Calculated properties

rhombohedral BiAl₂KO₆ [R3, #146] (at 8 GPa) was studied in SevenNet-0 (machine-learned potential), where its volume per atom equals 10.8 Å³ per atom.